- Ba₂LaMoO₆ (barium lanthanum molybdenum oxide) in C2/m, no. 12: r2SCAN+U splitting between the top valence band and the next same-spin band 1.60 eV
- V₄W₅Mo₂ intermetallic in C2/m, no. 12: r2SCAN density of states at the Fermi energy 0.51 per eV per atom
- La2Ir4ZnAs3 in P-4m2: r2SCAN La 5d contribution to N(EF) in states per eV per La atom 0.56, La 4f contribution to N(EF) in states per eV per La atom 0.093, Ir 5d contribution to N(EF) in states per eV per Ir atom 0.35, Zn 3d contribution to N(EF) in states per eV per Zn atom 0.016, As 4s contribution to N(EF) in states per eV per As atom 0.031, As 4p contribution to N(EF) in states per eV per As atom 0.21
- CaCoF₆ (calcium cobalt fluoride) in R3̄, no. 148: HSE06 theoretical minimum direct band gap 3.83 eV
- Sr2GaAsTe5 in Cmc21: r2SCAN with spin–orbit coupling bandgap (r2SCAN, SOC included) 0.84 eV
- HgPbBaO₂Br₂ in Cm, no. 8: r2SCAN+rVV10 shifted to the HSE06 gap principal refractive index at 589 nm (axis nearly normal to the ab plane) 2.14, refractive index n along [010] at λ = 589 nm 2.17, refractive index for 589 nm light polarised at an angle of 6° to the a-axis 2.21
- InSiTe₃ in P3̄1m, no. 162: r2SCAN+rVV10 density-of-states mass of conduction electrons 0.96 m0, effective density of states for electrons at T = 300 K 2.3e+19 cm⁻³, E_CB2 − E_CB1 0.00 eV, effective mass (holes) 0.45 m0, effective hole mass for density of states calculations 0.77 m0, valence-band effective DOS at 300 K 1.7e+19 cm⁻³
- La₆IrSe₅ (lanthanum iridium selenide) in C2/m, no. 12: r2SCAN+rVV10 occupation n_5d per La atom 2.1, centroid of the occupied La 5d PDOS (EF = 0) -2.95 eV, occupation n_4f per La atom 0.2, centroid of the occupied La 4f PDOS (EF = 0) -2.48 eV, occupation n_5d per Ir atom 7.9, centroid of the occupied Ir 5d PDOS (EF = 0) -2.66 eV
- La₂Ni₄PdSb₃ (lanthanum nickel palladium antimonide) in P4̄m2, no. 115: r2SCAN Im ε_inter at ħω = 0.5 eV 56, Im ε_inter at ħω = 0.75 eV 26, Im ε_inter at ħω = 1 eV 24, Im ε_inter at ħω = 1.25 eV 25, Im ε_inter at ħω = 1.5 eV 22, Im ε_inter at ħω = 2 eV 14
- PaHCl in R-3m: r2SCAN+rVV10 occupation n_3p per Cl atom 5.1, centroid of the occupied Cl 3p PDOS (EF = 0) -5.10 eV
- Na₃MgIr₂O₆ (sodium magnesium iridium oxide) in C2/m, no. 12: r2SCAN electron effective mass along b 23 m0, effective mass of electrons in the [101̄] direction 38 m0
- Na₂ScPuSe₄ (sodium scandium plutonium selenide) in P2/m, no. 10: r2SCAN+rVV10 shifted to the HSE06 gap n(0) 2.51, high-frequency dielectric constant ε∞ 6.30, RI at 589 nm 2.88, static electronic birefringence 0.302, birefringence at a wavelength of 589 nm 0.715, direct optical absorption onset E_onset at 1 μm⁻¹ 1.84 eV
- Y₂Fe₆Co₆P₇ (yttrium iron cobalt phosphide) in P6̄, no. 174: r2SCAN average QTAIM charge of Y 1.71 e, average QTAIM charge of Fe 0.41 e, average QTAIM charge of Co -0.01 e, average QTAIM charge of P -0.83 e
- RbIrO4 in C2/c: r2SCAN density-of-states mass of conduction electrons 15 m0, effective density of states for electrons at T = 300 K 1.5e+21 cm⁻³, E_CB2 − E_CB1 0.00 eV, effective mass (holes) 2.2 m0, effective hole mass for density of states calculations 10 m0, valence-band effective DOS at 300 K 8.2e+20 cm⁻³
- CsAuTl in P21/c: HSE06 theoretical band-gap energy 0.0 eV
- TaTiGe₂As₂ in P4mm, no. 99: r2SCAN lightness in the CIE L*a*b* color space 75, a* coordinate in CIELAB color space 0.00, colour coordinate b* -3, chroma C* 3